Calculated properties

| crystal | space group | theory | maximum on-site magnetic moment [μB] | saturation magnetisation μ_0M_s [T] | absolute value of the spin polarization at E_F [%] | lowest energy among non-FM spin configurations, referenced to FM [meV per magnetic atom] |
|---|---|---|---|---|---|---|
| LaUPt2 | Pmmn | DFT-r2SCAN | 2.27 | 0.00 | 0.00 | -49 |